First-principles data

Calculations on Mg2In2O5 [R3m] (+1.5% uniaxial strain along [0001]) with r²SCAN yield an ε_s of 13.
Calculations on Sr3SSe2 [P-3m1] with PBEsol yield an ε_s of 12.
With PBEsol, we obtain for ferroelectric LiNbO3 (ε_biax = +1% in the (0001) plane) an ε_s of 41. Measurements on unstrained LiNbO3 (R3c) find a static permittivity of 28 (single crystal, along polar axis).
With PBEsol, we obtain for PbCdSSe [P3m1] an ε_s of 21.
With PBEsol, we obtain for Na2AlGaTe4 [I-42m] (remark: doubtful) an ε_s of 17.
Calculations on Be1 Li2 Si1 Te4 [I-4] (pressure: 6 GPa) with PBEsol (remark: doubtful) yield an ε_s of 9.
Calculations on As2 Cs4 Zn1 [R-3m] with PBEsol (remark: doubtful) yield an ε_s of 9.
With PBEsol, we obtain for K1 Mg2 Na1 P2 [P4mm] an ε_s of 15.
Calculations on Li1 O3 Ta1 [P-1] with PBEsol yield an ε_s of 13. When Li1 O3 Ta1 (R3c) is measured, the static permittivity is 43 (298 K).
With PBEsol, we obtain for Cd2 Pb1 Se1 Sn1 Te3 [Pm] (remark: doubtful) an ε_s of 21.
With PBEsol, we obtain for Mg2Zn3Te5 [I-4m2] (+1.5% uniaxial strain along [110]) an ε_s of 10.
With r²SCAN, we obtain for As1 Ba1 Lu1 O6 Sr1 [F-43m] an ε_s of 22.